DFT results

SrCa3Au4 [#156] was studied in HSE06, where its softest optical mode frequency at q = 0 (negative if unstable) equals 16.26 cm⁻¹.

Within LDA, AuCl3 [P21/c] (+1% biaxial strain in the (001) plane) is found to have a calculated band gap of 0.90 eV.

Within r2SCAN+rVV10, C6H8Cl2N2Pd [P2/c] (+2% biaxial strain in the (010) plane, other dimensions held) is found to have an average electron effective mass of 1.74 m_0.

beta-SiC (+2% biaxial strain in the (111) plane) was studied in AM05, where its softest optical mode frequency at q = 0 (negative if unstable) equals 748.2 cm⁻¹, its mean clamped-ion dielectric constant equals 7.154, its polarization-averaged long-wavelength refractive index equals 2.675 and its double refraction (n_e − n_o) equals -0.035. In the lab, unstrained SiC (3C, F-43m) shows an electronic permittivity of 6.5 and a refractive index of 2.7 (at 500 nm). In the lab, unstrained SiC (phase not stated) shows a size of the birefringence of 0.043 (single crystal, at 589 nm).

CsTmS2 [#194] was studied in PBEsol, where its net magnetization equals 0.50 μB/atom.

Within BEEF-vdW, Au4Ge [#87] is found to have a mean atomic volume of 18.8 Å³ per atom.

Au3Cu2 [#164] (+3.6% uniaxial strain along [11-20], other dimensions held) was studied in PBEsol (remark: doubtful), where its E_strain equals 10.10 meV/atom.

SnW2S8 [#164] was studied in LDA, where its DOS near E_F (about ±0.4 eV) equals 0.571 states/eV per atom.

Within HSE06, InAl3P2SbAs [#8] (-1% biaxial strain in the (100) plane) (remark: doubtful) is found to have an average electron effective mass of 0.33 m_0.

TiW2Mo3Co7 [R3m] was studied in r2SCAN, where its net magnetization equals 0.76 μB/atom.

Ag7AuGa2Sb [#8] was studied in r2SCAN+SOC, where its DOS near E_F (about ±0.4 eV) equals 0.294 states/eV per atom.

Ru4Fe2NiAl7 [#12] was studied in PET-OMat-S (machine-learned potential) (remark: without LO-TO splitting), where its highest-frequency Γ mode without LO–TO splitting equals 371 cm⁻¹.

Within HSE06, Ag2Tl [#63] is found to have a mean atomic volume of 20.7 Å³ per atom.

Within rSCAN, BaLaS2Br [P4/nmm] is found to have a DOS near E_F (about ±0.2 eV) of 0.193 states/eV per atom.

ZnHg5S2Te4 [#156] was studied in PBEsol, where its formation energy per atom equals -0.16 eV/atom.

MgAl2Se2Te2 [#5] was studied in TASK, where its average electron effective mass equals 0.39 m_0.

Nb5Te2 [#139] was studied in r2SCAN+D3(BJ), where its mean atomic volume equals 20.8 Å³ per atom.

Within HSE06, TaCo [#51] is found to have a DOS near E_F (about ±0.4 eV) of 0.660 states/eV per atom.

RhAlCu2 [#25] (-2% biaxial strain in the (001) plane) was studied in SevenNet-0 (machine-learned potential), where its E_strain equals 4.689 meV/atom and its average in-plane normal stress (+ tensile, − compressive) equals -2.823 GPa.

Within rVV10, MnGeCl4 [#12] (remark: doubtful) is found to have a direction-averaged hole mass m_h (harmonic mean) of 1.405 m_0.

Within r2SCAN, MgCu7S5Se3 [#156] (+1.5% biaxial strain in the (0001) plane) is found to have a strain along the (0001) plane normal of -1.585 %.

Within HSE06, Na2Ga2SeTe3 [#42] (on the lattice of In2Ga2SeTe3) is found to have a calculated lowest direct bandgap of 1.432 eV.

Within r2SCAN, CoCu5 [#10] (on the lattice of AlCu5) is found to have a B_0 of 132 GPa.

Within optB88-vdW, Pb4GeS5 [I4] is found to have an average electron effective mass of 0.28 m_0.